| compound | space group | case | theory | result |
|---|---|---|---|---|
| NbPdCu4 | F-43m | neutral Cu-on-Pd antisite, 24-atom cell | rVV10 | density of states within about 0.4 eV of the Fermi level 0.552 states/eV per atom |
| LiBa2RuO6 | No. 225 | - | DFT-LDA | density of states within about 0.4 eV of the Fermi level 0.547 states/eV per atom; largest spin moment on one atom 0.000 μB |